DFT results

Si(111), with one H on each top Si atom, then modified (H replaced by Br: 0.9 per nm²), recoil ejection of Br from the surface, kick along the outward normal to the Br atom, which has 1 Br-Si bond to the surface and is outermost, 1.15 nm² cell at 0 K / r²SCAN / length of its Br-Si bond to the surface (before the kick) 2.26 Å / Bader charge of the kicked Br (before the kick) -0.67 e